{"compound": "tetragonal MgMnSn", "space_group": "P4/nmm", "system": "ferromagnetic (100) planes stacked antiferromagnetically", "method": "DFT-PBEsol", "density of states within about 0.4 eV of the Fermi energy [states/eV per atom]": 0.560, "largest on-site spin moment [μ_B]": 3.053, "energy difference ΔE with respect to the ferromagnetically initialised state [meV per Mn atom]": -46.44}
{"compound": "trigonal NbW3S7Se", "space_group": "P3m1", "system": "at p = 2 GPa", "method": "GFN1-xTB (tight binding)", "density of states within about 0.4 eV of the Fermi energy [states/eV per atom]": 0.302}
{"compound": "rhombohedral In2Al5As6Bi", "space_group": "R3m", "method": "DFT (r2SCAN)", "density of states within about 0.4 eV of the Fermi energy [states/eV per atom]": 0.104}
{"compound": "Y7Ni2TeSe", "space_group": "Imm2", "method": "hybrid DFT (HSE06)", "density of states within about 0.4 eV of the Fermi energy [states/eV per atom]": 0.640}